Computed values

At the HSE06 with spin-orbit coupling where it matters, at 300 K level, monoclinic Ba2Tm2Zn8O13 (No. 8) (remark: without spin-orbit coupling) shows a HSE06 density-of-states hole mass m_dh of 2.30 m_e.

According to r²SCAN, from the Fermi surface, orthorhombic TaGa2 (No. 62) has a mean plasma frequency of 3.19 eV.

At the r²SCAN level, a (111)-oriented surface of monoclinic Mo3Al4Si2 (No. 5) shows a surface energy per unit area of 2.04 J m-2.

At the r²SCAN level, a (001)-oriented surface of orthorhombic Th3OsTe2 (No. 62) shows a work function of 3.42 eV.